DFT results

When BH2I(a) → BH2(a) + I(a) on the Mo(321) facet is calculated with RPBE//rev-vdW-DF2 (remark: no saddle was found on the path), the forward barrier on the proposed reaction coordinate, measured from the adsorbed reactant is 0.00 eV and the highest energy on the proposed pathway, relative to the vapour-phase reactant is -2.36 eV.